Simulation summary

| compound | case | theory | remark | lower-bound log10 uptake selectivity (rate on H-terminated Si over rate on SiO$_{2}$) at 400 °C | lower-bound log10 uptake selectivity (rate on H-terminated Si over rate on SiO$_{2}$) at 500 °C | lower-bound log10 uptake selectivity (rate on H-terminated Si over rate on SiO$_{2}$) at 600 °C | upper bound on log10 of the ratio of the uptake rate on H-terminated Si to that on SiO$_{2}$ at 400 °C | upper bound on log10 of the ratio of the uptake rate on H-terminated Si to that on SiO$_{2}$ at 500 °C | upper bound on log10 of the ratio of the uptake rate on H-terminated Si to that on SiO$_{2}$ at 600 °C |
|---|---|---|---|---|---|---|---|---|---|
| (100)-oriented Si substrate (2×1, every dimer atom bonded to one H) relative to an amorphous SiO$_{2}$ substrate (4.1 OH/nm²) | initial uptake of PH3 with no inhibitor, partial pressure of the precursor: 10 Pa | transition-state theory on HSE06-D3(BJ)//r²SCAN+rVV10 (no better than guessing on published processes) | r2SCAN+rVV10 missed its lab check on sticking probabilities; first steps on ideal surfaces, not a film's selectivity; one patch of a glass that a learned potential made; the limits are for a further step that takes 1 s or no time; the slab has a lower form; this approach missed its lab check on selectivity | 4.0 | 2.0 | 0.3 | 8.0 | 8.8 | 7.9 |